scandium–indium neutral-atom pair in isolation, lowest-energy electronic solution found, head-on encounter, energy as ECM
functional: scalar-relativistic ωB97M-V
remark: not checked against measurements
distance of closest approach (at 1 eV): 2.239 Å
distance of closest approach (at 3 eV): 2.033 Å
distance of closest approach (at 10 eV): 1.722 Å
distance of closest approach (at 30 eV): 1.427 Å
distance of closest approach (at 100 eV): 1.105 Å
distance of closest approach (at 300 eV): 0.836 Å

an isolated pair of neutral Cr and Sn atoms, lowest electronic state found, head-on collision, by centre-of-mass energy
functional: scalar-relativistic CCSD(T)
remark: not checked against measurements
distance of closest approach (at 1 eV): 2.029 Å
distance of closest approach (at 3 eV): 1.882 Å
distance of closest approach (at 10 eV): 1.650 Å
distance of closest approach (at 30 eV): 1.404 Å
distance of closest approach (at 100 eV): 1.116 Å
distance of closest approach (at 300 eV): 0.848 Å

strontium–iodine neutral-atom pair in isolation, lowest-energy electronic solution found, head-on encounter, energy as ECM
functional: scalar-relativistic CCSD(T)
remark: not checked against measurements
distance of closest approach (at 1000 eV): 0.703 Å
distance of closest approach (at 3000 eV): 0.4946 Å

krypton–technetium neutral-atom pair in isolation, lowest-energy electronic solution found, head-on encounter, energy as ECM
functional: scalar-relativistic CCSD(T)
remark: not checked against measurements; less sure, as one determinant describes the pair poorly
distance of closest approach (at 3 eV): 2.091 Å

indium–platinum neutral-atom pair in isolation, lowest-energy electronic solution found, head-on encounter, energy as ECM
functional: scalar-relativistic r2SCAN
remark: not checked against measurements
distance of closest approach (at 1000 eV): 0.753 Å
distance of closest approach (at 3000 eV): 0.555 Å

lanthanum–tungsten neutral-atom pair in isolation, lowest-energy electronic solution found, head-on encounter, energy as ECM
functional: scalar-relativistic CCSD(T)
remark: not checked against measurements; lacks spin-orbit coupling, which matters here; less sure, as one determinant describes the pair poorly
distance of closest approach (at 300 eV): 1.008 Å

an isolated pair of neutral Ge and Sn atoms, lowest electronic state found, head-on collision, by centre-of-mass energy
functional: scalar-relativistic Hartree-Fock
remark: not checked against measurements
distance of closest approach (at 1000 eV): 0.648 Å
distance of closest approach (at 3000 eV): 0.4629 Å

an isolated pair of neutral S and Bi atoms, lowest electronic state found, head-on collision, by centre-of-mass energy
functional: scalar-relativistic CCSD(T)
remark: not checked against measurements; lacks spin-orbit coupling, which matters here
distance of closest approach (at 1 eV): 1.853 Å
distance of closest approach (at 3 eV): 1.782 Å
distance of closest approach (at 10 eV): 1.629 Å
distance of closest approach (at 30 eV): 1.415 Å
distance of closest approach (at 100 eV): 1.124 Å

silicon–titanium neutral-atom pair in isolation, lowest-energy electronic solution found, head-on encounter, energy as ECM
functional: scalar-relativistic Hartree-Fock
remark: not checked against measurements
distance of closest approach (at 3000 eV): 0.2842 Å

phosphorus–rhenium neutral-atom pair in isolation, lowest-energy electronic solution found, head-on encounter, energy as ECM
functional: scalar-relativistic MP2
remark: not checked against measurements; lacks spin-orbit coupling, which matters here
distance of closest approach (at 1 eV): 1.653 Å
distance of closest approach (at 3 eV): 1.601 Å
distance of closest approach (at 10 eV): 1.478 Å
distance of closest approach (at 30 eV): 1.297 Å
distance of closest approach (at 100 eV): 1.039 Å
distance of closest approach (at 300 eV): 0.809 Å

helium–mercury neutral-atom pair in isolation, lowest-energy electronic solution found, head-on encounter, energy as ECM
functional: scalar-relativistic MP2
remark: not checked against measurements
distance of closest approach (at 1 eV): 1.980 Å
distance of closest approach (at 3 eV): 1.617 Å
distance of closest approach (at 10 eV): 1.247 Å
distance of closest approach (at 30 eV): 0.961 Å
distance of closest approach (at 100 eV): 0.689 Å
distance of closest approach (at 300 eV): 0.486 Å

silicon–rhodium neutral-atom pair in isolation, lowest-energy electronic solution found, head-on encounter, energy as ECM
functional: scalar-relativistic LDA
remark: not checked against measurements
distance of closest approach (at 1000 eV): 0.527 Å
distance of closest approach (at 3000 eV): 0.3574 Å

an isolated pair of neutral Sc and Tc atoms, lowest electronic state found, head-on collision, by centre-of-mass energy
functional: scalar-relativistic r2SCAN
remark: not checked against measurements; r2SCAN's free Tc atom has a configuration that isn't the lowest in CCSD(T)
distance of closest approach (at 1 eV): 1.579 Å
distance of closest approach (at 3 eV): 1.518 Å
distance of closest approach (at 10 eV): 1.395 Å
distance of closest approach (at 30 eV): 1.230 Å
distance of closest approach (at 100 eV): 1.006 Å

lithium–fluorine neutral-atom pair in isolation, lowest-energy electronic solution found, head-on encounter, energy as ECM
functional: scalar-relativistic r2SCAN
remark: not checked against measurements
distance of closest approach (at 1000 eV): 0.1642 Å
distance of closest approach (at 3000 eV): 0.0810 Å

an isolated pair of neutral Cl and Ni atoms, lowest electronic state found, head-on collision, by centre-of-mass energy
functional: scalar-relativistic CCSD(T)
remark: not checked against measurements
distance of closest approach (at 1 eV): 1.534 Å
distance of closest approach (at 3 eV): 1.471 Å
distance of closest approach (at 10 eV): 1.330 Å
distance of closest approach (at 30 eV): 1.133 Å
distance of closest approach (at 100 eV): 0.884 Å
distance of closest approach (at 300 eV): 0.687 Å

bromine–niobium neutral-atom pair in isolation, lowest-energy electronic solution found, head-on encounter, energy as ECM
functional: scalar-relativistic LDA
remark: not checked against measurements
distance of closest approach (at 1 eV): 1.798 Å
distance of closest approach (at 3 eV): 1.736 Å
distance of closest approach (at 10 eV): 1.598 Å
distance of closest approach (at 30 eV): 1.401 Å
distance of closest approach (at 100 eV): 1.134 Å
distance of closest approach (at 300 eV): 0.877 Å

hydrogen–iridium neutral-atom pair in isolation, lowest-energy electronic solution found, head-on encounter, energy as ECM
functional: scalar-relativistic MP2
remark: not checked against measurements
distance of closest approach (at 300 eV): 0.3728 Å
distance of closest approach (at 1000 eV): 0.2243 Å
distance of closest approach (at 3000 eV): 0.1307 Å

gallium–antimony neutral-atom pair in isolation, lowest-energy electronic solution found, head-on encounter, energy as ECM
functional: scalar-relativistic Hartree-Fock
remark: not checked against measurements
distance of closest approach (at 1000 eV): 0.645 Å
distance of closest approach (at 3000 eV): 0.4612 Å

rhodium–osmium neutral-atom pair in isolation, lowest-energy electronic solution found, head-on encounter, energy as ECM
functional: scalar-relativistic r2SCAN
remark: not checked against measurements
distance of closest approach (at 300 eV): 0.955 Å
distance of closest approach (at 1000 eV): 0.728 Å
distance of closest approach (at 3000 eV): 0.536 Å

rhodium–iodine neutral-atom pair in isolation, lowest-energy electronic solution found, head-on encounter, energy as ECM
functional: scalar-relativistic LDA
remark: not checked against measurements
distance of closest approach (at 1000 eV): 0.716 Å
distance of closest approach (at 3000 eV): 0.517 Å

selenium–strontium neutral-atom pair in isolation, lowest-energy electronic solution found, head-on encounter, energy as ECM
functional: scalar-relativistic Hartree-Fock
remark: not checked against measurements
distance of closest approach (at 1000 eV): 0.621 Å
distance of closest approach (at 3000 eV): 0.4381 Å

osmium–gold neutral-atom pair in isolation, lowest-energy electronic solution found, head-on encounter, energy as ECM
functional: scalar-relativistic LDA
remark: not checked against measurements; lacks spin-orbit coupling, which matters here
distance of closest approach (at 1 eV): 1.913 Å
distance of closest approach (at 3 eV): 1.844 Å
distance of closest approach (at 10 eV): 1.691 Å
distance of closest approach (at 30 eV): 1.492 Å
distance of closest approach (at 100 eV): 1.243 Å

titanium–cadmium neutral-atom pair in isolation, lowest-energy electronic solution found, head-on encounter, energy as ECM
functional: scalar-relativistic LDA
remark: not checked against measurements
distance of closest approach (at 1 eV): 2.069 Å
distance of closest approach (at 3 eV): 1.899 Å
distance of closest approach (at 10 eV): 1.638 Å
distance of closest approach (at 30 eV): 1.367 Å
distance of closest approach (at 100 eV): 1.071 Å
distance of closest approach (at 300 eV): 0.824 Å

ruthenium–lanthanum neutral-atom pair in isolation, lowest-energy electronic solution found, head-on encounter, energy as ECM
functional: scalar-relativistic PBE0
remark: not checked against measurements
distance of closest approach (at 1 eV): 1.681 Å
distance of closest approach (at 3 eV): 1.644 Å
distance of closest approach (at 10 eV): 1.547 Å
distance of closest approach (at 30 eV): 1.398 Å
distance of closest approach (at 100 eV): 1.183 Å
distance of closest approach (at 300 eV): 0.965 Å

oxygen–iridium neutral-atom pair in isolation, lowest-energy electronic solution found, head-on encounter, energy as ECM
functional: scalar-relativistic LDA
remark: not checked against measurements
distance of closest approach (at 300 eV): 0.681 Å
distance of closest approach (at 1000 eV): 0.485 Å
distance of closest approach (at 3000 eV): 0.3294 Å

sodium–sulfur neutral-atom pair in isolation, lowest-energy electronic solution found, head-on encounter, energy as ECM
functional: scalar-relativistic r2SCAN
remark: not checked against measurements
distance of closest approach (at 1 eV): 1.735 Å
distance of closest approach (at 3 eV): 1.620 Å
distance of closest approach (at 10 eV): 1.383 Å
distance of closest approach (at 30 eV): 1.084 Å
distance of closest approach (at 100 eV): 0.798 Å
distance of closest approach (at 300 eV): 0.590 Å

an isolated pair of neutral W and Pt atoms, lowest electronic state found, head-on collision, by centre-of-mass energy
functional: scalar-relativistic LDA
remark: not checked against measurements; lacks spin-orbit coupling, which matters here
distance of closest approach (at 1 eV): 1.730 Å
distance of closest approach (at 3 eV): 1.689 Å
distance of closest approach (at 10 eV): 1.588 Å
distance of closest approach (at 30 eV): 1.433 Å
distance of closest approach (at 100 eV): 1.212 Å

iodine–barium neutral-atom pair in isolation, lowest-energy electronic solution found, head-on encounter, energy as ECM
functional: scalar-relativistic Hartree-Fock
remark: not checked against measurements
distance of closest approach (at 1 eV): 2.389 Å
distance of closest approach (at 3 eV): 2.280 Å
distance of closest approach (at 10 eV): 2.052 Å
distance of closest approach (at 30 eV): 1.754 Å
distance of closest approach (at 100 eV): 1.369 Å
distance of closest approach (at 300 eV): 1.046 Å

neon–lutetium neutral-atom pair in isolation, lowest-energy electronic solution found, head-on encounter, energy as ECM
functional: scalar-relativistic r2SCAN
remark: not checked against measurements
distance of closest approach (at 1 eV): 2.030 Å
distance of closest approach (at 3 eV): 1.741 Å
distance of closest approach (at 10 eV): 1.466 Å
distance of closest approach (at 30 eV): 1.215 Å
distance of closest approach (at 100 eV): 0.933 Å
distance of closest approach (at 300 eV): 0.710 Å

manganese–antimony neutral-atom pair in isolation, lowest-energy electronic solution found, head-on encounter, energy as ECM
functional: scalar-relativistic LDA
remark: not checked against measurements
distance of closest approach (at 1 eV): 1.855 Å
distance of closest approach (at 3 eV): 1.766 Å
distance of closest approach (at 10 eV): 1.598 Å
distance of closest approach (at 30 eV): 1.379 Å
distance of closest approach (at 100 eV): 1.107 Å
distance of closest approach (at 300 eV): 0.854 Å

nitrogen–neon neutral-atom pair in isolation, lowest-energy electronic solution found, head-on encounter, energy as ECM
functional: scalar-relativistic ωB97M-V
remark: not checked against measurements
distance of closest approach (at 1 eV): 1.866 Å
distance of closest approach (at 3 eV): 1.580 Å
distance of closest approach (at 10 eV): 1.103 Å
distance of closest approach (at 30 eV): 0.837 Å
distance of closest approach (at 100 eV): 0.613 Å
distance of closest approach (at 300 eV): 0.4362 Å

an isolated pair of neutral Mo atoms, lowest electronic state found, head-on collision, by centre-of-mass energy
functional: scalar-relativistic PBE0
remark: not checked against measurements
distance of closest approach (at 1000 eV): 0.670 Å
distance of closest approach (at 3000 eV): 0.4755 Å